Computed values

formula, system, method, remark, result
substitutional Al on Ni sites at the Σ3 (111)[1-10] STGB in CsCl-structured NiAl, 3.52 solutes per nm² of boundary, r2SCAN, -, "minimum Al-Ni distance 2.27 angstrom; smallest distance between two Al atoms 2.61 angstrom; segregation-induced normal expansion of the grain boundary, relative to the undecorated boundary 0.20 angstrom"
Al replacing Si at a (011) twin boundary in NiSi (MnP-type), 1.51 solutes per nm² of boundary, r2SCAN, the solute's site lies off the boundary plane, "minimum Al-Ni distance 2.38 angstrom; minimum Al-Si distance 2.63 angstrom; Bader partial charge on the Al solute 1.97 e; segregation-induced normal expansion of the grain boundary, relative to the undecorated boundary 0.02 angstrom"